DFT results

compound	case	method	remark	result
gas-phase dissociation Mg(OH)(OMe)⁻ → Mg(OH) + OCH3⁻	-	ωB97M-V//ωB97X-D3(BJ)	not checked against measurements	dissociation energy D_0 2.83 eV
unsupported (001) nanosheet comprising 2 cationic layers of antipolar Pbca-HfO₂	orientation given in the axes of a 10.0 × 5.2 × 5.0 Å cell, both faces clean	r²SCAN on r²SCAN+rVV10 geometries	not checked against measurements; the film left that phase as it relaxed, and what it became depends on the search	surface excess energy per unit area relative to the parent crystal, averaged over both sides 1.474 J m-2; energy above the bulk monoclinic (P21/c) polymorph 1240.7 meV per cation; absolute difference in E_vac between the top and bottom surfaces 0.00 eV
an isolated pair of neutral Ti and Sr atoms	lowest electronic state found, relative to the separate atoms	scalar-relativistic ωB97M-V	not checked against measurements	pair interaction energy at an interatomic distance of 0.25 Å 8860.0 eV; pair interaction energy at an interatomic distance of 0.3 Å 5835.8 eV; pair interaction energy at an interatomic distance of 0.35 Å 4040.7 eV; pair interaction energy at an interatomic distance of 0.4 Å 2770.3 eV; pair interaction energy at an interatomic distance of 0.45 Å 1964.1 eV; pair interaction energy at an interatomic distance of 0.5 Å 1441.4 eV
amorphous InGaZnO₄ with 6.9 OH groups/nm²	In atom (in C5H8InO3; bonded to 3 O, and to 2 O of the surface) of the adsorbed product of the step O-In(acac)2* + H2O → O-In(OH)(acac)* + Hacac (earlier: In(acac)3 binds at O-H and loses acac as Hacac), adsorbate coverage of 0.86 per nm²	HSE06 ΔSCF on r²SCAN+rVV10 geometries	not checked against measurements; one small patch, and a learned potential made the glass; the surface is metastable, as it has a lower form; the product may have lower forms	core-level In 3d5/2 binding-energy shift (relative to In bonded to 6 O in gaseous In(acac)3) -0.10 eV